Computed values

Within PBEsol+SOC, N substituting for O in MgAc2NiO6 (space group Fm-3m) (1 in 24) is found to have a total magnetic moment per cell of 0.997 μ_B, a maximum local spin moment of 0.471 μ_B and a maximum absolute m_orb over all atomic sites of 0.030 μ_B. FeVP (space group Pnma) was studied in PET-OMat-S (machine-learned potential), where its mean atomic volume equals 11.5 Å³/atom.